Eu2AmTaO6 [P21/c] was studied in DFT (r2SCAN), where its electrons per atom (filled shells, Am 5f) equals 6.5, its band centre from the valence band top (filled shells, Am 5f) equals -0.77 eV, its electrons per atom (filled shells, Ta 5d) equals 2.3, its band centre from the valence band top (filled shells, Ta 5d) equals -6.46 eV, its electrons per atom (filled shells, O 2p) equals 4.8 and its band centre from the valence band top (filled shells, O 2p) equals -5.03 eV.
Zn2NiSbO6 [P21/m] was studied in r2SCAN+U, where its elastic constant (C46) equals -3.9 GPa.
Within r2SCAN+rVV10, Ca3Cu2Sn2P4 [P-3m1] is found to have a mean Bader basin volume (Ca) of 13.3 Å³, a mean Bader basin volume (Cu) of 15.7 Å³, a mean Bader basin volume (Sn) of 28.5 Å³ and a mean Bader basin volume (P) of 27.3 Å³.
Ag5Zn2Ga5 [C2/m] was studied in DFT (r2SCAN), where its bulk modulus equals 74 GPa.
MgInCrS4 [Imma] was studied in DFT (r2SCAN), where its elastic constant (C44) equals 44.2 GPa, its elastic constant (C55) equals 43.9 GPa and its elastic constant (C66) equals 18.6 GPa.
The 119Sn Mössbauer spectrum of Y2Zn3Sn3 [Pmmm] was studied in DFT (r2SCAN), where its mean isomer shift against CaSnO3 or SnO2 equals 2.17 mm/s.
C8H12O2 [P21/c] was studied in r2SCAN+rVV10, where its mean Bader basin volume (C) equals 7.4 Å³, its mean Bader basin volume (H) equals 6.4 Å³ and its mean Bader basin volume (O) equals 12.4 Å³.
Within r2SCAN+rVV10, Rb3La2ScTe6 [C2/m] is found to have a nearest neighbours (Sc–Te) of 3.00 Å, a nearest neighbours (La–Te) of 3.22 Å and a nearest neighbours (Rb–Te) of 3.58 Å.
MgV3O8 [P21/c] was studied in r2SCAN+U, where its nearest neighbours (V–O) equals 1.62 Å and its nearest neighbours (Mg–O) equals 2.00 Å.
Ti2VO2(PO4)2 [P21/c] was studied in r2SCAN+U, where its elastic constant (C44) equals 69.7 GPa, its elastic constant (C55) equals 54.3 GPa, its elastic constant (C66) equals 84.2 GPa, its elastic constant (C15) equals 32.7 GPa, its elastic constant (C25) equals 14.0 GPa and its elastic constant (C35) equals 19.0 GPa.
Within r2SCAN+rVV10, C6H6O7 [P212121] is found to have an electron density of states mass of 9.1 m_e, an effective density of conduction states at 300 K of 6.9e+20 per cm³, a distance to the next conduction band of 0.00 eV, a hole mass of 14 m_e, a hole density of states mass of 13 m_e and an effective density of valence states at 300 K of 1.1e+21 per cm³.
Within DFT (r2SCAN), Ti8FeCu3 [P4/mmm] is found to have a width of hyperbolic range of 0.00 eV and a mean interband ε2 from 800 to 2500 nm of 40.